Computed values

According to r2SCAN, yttrium incorporated on the gallium sublattice (Y_Ga) in ZnGaInO4 (P2/m) (Ga and Zn ordered in rows, charge 0, atom: Ga with 5 O at 1.86 to 2.20 Å, 4.6 Å from the defect) has a Bader charge of Ga (ground state) of 1.93 e and a change in the Bader charge of Ga (from the perfect crystal) of 0.00 e.